DFT results

- monoclinic HfO2 (P21/c), interstitial H next to interstitial N, charge +1, spin 1/2, about C1 symmetry, nucleus: Hf with 7 O at 2.07 to 2.29 Å and 1 N at 2.69 Å, 2.69 Å from the atom with the most spin: HSE06 hybrid DFT (remark: this charge is never the stable one; the isotropic part lacks core polarization) isotropic ¹⁷⁷Hf hyperfine coupling a -6.17 MHz, axial ¹⁷⁷Hf hyperfine coupling b (A∥ = a + 2b) 0.28 MHz